DFT results

1. gas-phase dissociative ionization e⁻ + LaMeCl2 → LaMeCl + Cl⁺ + 2 e⁻: PBE0-D3(BJ)//ωB97X-D3(BJ) (remark: not checked against measurements) thermochemical threshold energy at 0 K 18.19 eV
2. α-cristobalite SiO2(101) with 4.9 single silanols per nm², band of the O-H stretch of hydrogen-bonded OH bonded to Si (the lower in wavenumber of 2 such; one mode per cell) at the reacting site after the step O-H* + SiMe2(NMe2)2 → O-SiMe(NMe2)2* + CH4, 1.6 nm² cell: r2SCAN+rVV10 (remark: such values missed their lab check in r2SCAN+rVV10; the product may have lower forms) harmonic wavenumber 2673 cm-1, harmonic wavenumber with D in place of H 1965 cm-1